{"formula": "BaTe3", "sg": "P-42_1m, #113", "xc": "r2SCAN", "shear modulus of elasticity [GPa]": 17, "Young's modulus [GPa]": 42}
{"formula": "LiSnSe2", "sg": "Cm, #8", "xc": "r²SCAN+rVV10", "shear modulus of elasticity [GPa]": 12, "Young's modulus [GPa]": 32}
{"formula": "CuCd2GaTe4", "sg": "I-42m, #121", "xc": "r²SCAN+rVV10", "shear modulus of elasticity [GPa]": 19, "Young's modulus [GPa]": 50}
{"formula": "defect chalcopyrite HgGa2Se4", "xc": "r2SCAN", "shear modulus of elasticity [GPa]": 21, "Young's modulus [GPa]": 53}
{"formula": "Li3V2Sb4", "sg": "P6_3/mmc, #194", "xc": "PBEsol", "shear modulus of elasticity [GPa]": 50, "Young's modulus [GPa]": 124}
{"formula": "KSnSb", "sg": "P63mc", "xc": "r2SCAN", "shear modulus of elasticity [GPa]": 15, "Young's modulus [GPa]": 38}
{"formula": "SrCu2Cd2", "sg": "C2/m, #12", "xc": "r2SCAN", "shear modulus of elasticity [GPa]": 24, "Young's modulus [GPa]": 61}
{"formula": "CuTaO3", "sg": "C2/m, #12", "xc": "r2SCAN", "shear modulus of elasticity [GPa]": 32, "Young's modulus [GPa]": 81}
{"formula": "Ba3Bi2O6", "sg": "I4/mmm", "xc": "r2SCAN", "shear modulus of elasticity [GPa]": 32, "Young's modulus [GPa]": 85}
{"formula": "C15 YRh2", "xc": "r2SCAN", "shear modulus of elasticity [GPa]": 67, "Young's modulus [GPa]": 176}
{"formula": "Mg3Cu3Ga8", "sg": "Immm, #71", "xc": "r2SCAN", "shear modulus of elasticity [GPa]": 37, "Young's modulus [GPa]": 95}
{"formula": "ZrTi3N", "sg": "Pm-3m, #221", "xc": "r2SCAN", "shear modulus of elasticity [GPa]": 69, "Young's modulus [GPa]": 181}
{"formula": "BaAg2Cl6", "sg": "Immm", "xc": "r²SCAN+rVV10", "shear modulus of elasticity [GPa]": 11, "Young's modulus [GPa]": 31}
{"formula": "ordered Sn0.5Ge0.5S2", "sg": "I-4, #82", "xc": "r2SCAN", "shear modulus of elasticity [GPa]": 12, "Young's modulus [GPa]": 29}
{"formula": "trigonal GeSb4Te7", "xc": "r²SCAN+rVV10", "shear modulus of elasticity [GPa]": 23, "Young's modulus [GPa]": 56}
{"formula": "NiSn2", "sg": "Fm-3m", "xc": "r2SCAN", "shear modulus of elasticity [GPa]": 38, "Young's modulus [GPa]": 101}
{"formula": "La2Rh2Sn", "sg": "C2/c", "xc": "r2SCAN", "shear modulus of elasticity [GPa]": 23, "Young's modulus [GPa]": 64}
{"formula": "chalcopyrite LiInSe2", "xc": "r²SCAN+rVV10", "shear modulus of elasticity [GPa]": 15, "Young's modulus [GPa]": 39}
{"formula": "Rb2GeTeO6", "sg": "Imma, #74", "xc": "r2SCAN", "shear modulus of elasticity [GPa]": 77, "Young's modulus [GPa]": 192}
{"formula": "NbZn6", "sg": "Fm-3m, #225", "xc": "r2SCAN", "shear modulus of elasticity [GPa]": 43.9, "Young's modulus [GPa]": 113}
{"formula": "TlPaO3", "sg": "Pm-3m, #221", "xc": "r2SCAN", "shear modulus of elasticity [GPa]": 61, "Young's modulus [GPa]": 161}
{"formula": "BaCdSbF", "sg": "P4/nmm, #129", "xc": "r²SCAN+rVV10", "shear modulus of elasticity [GPa]": 24, "Young's modulus [GPa]": 60}
{"formula": "LaThN2", "sg": "R-3m, #166", "xc": "r2SCAN", "shear modulus of elasticity [GPa]": 80, "Young's modulus [GPa]": 204}
{"formula": "ordered Ba0.5Ca0.5F2", "sg": "Cmc2_1, #36", "xc": "r2SCAN", "shear modulus of elasticity [GPa]": 20, "Young's modulus [GPa]": 53}